Calculated properties

## single Mg adatom at an A-type step on Mg(0001)
r2SCAN+rVV10 results
step attachment energy at the ascending step edge, relative to the terrace (negative if bound to the step): -0.779 eV

## a single Cr adatom at a close-packed step of Cu(100)
r2SCAN+rVV10 results
step attachment energy at the ascending step edge, relative to the terrace (negative if bound to the step): -0.538 eV